DFT results

Task: estimate the r2SCAN-D4//ωB97X-D3(BJ) result for the gas-phase reaction WCl5 + B(OH)(OSiH3)2 → W(OB(OSiH3)2)Cl4 + HCl (second reactant: a molecular model of boron's hydroxyl; surface modeled: silica) (remark: not checked against measurements; strong spin-orbit coupling is left out).
Answer: heat of reaction ΔH at 298 K -14.9 kJ mol⁻¹

Task: estimate the DFT (r2SCAN) result for an O atom (bonded to 3 Ga; 3.83 Å from the defect) at interstitial H (charge -1; as H on metal; nearest metals Ga at 1.6 Å, Ga at 2.0 Å, Ga at 2.7 Å, Ga at 2.8 Å and Ga at 3.2 Å) in glassy Ga2O3 (remark: such values missed their lab check; a learned potential made the glass; usually not the lowest form at this charge).
Answer: nuclear quadrupole coupling constant C_Q of ¹⁷O 5.60 MHz and asymmetry parameter η of the electric field gradient tensor 0.44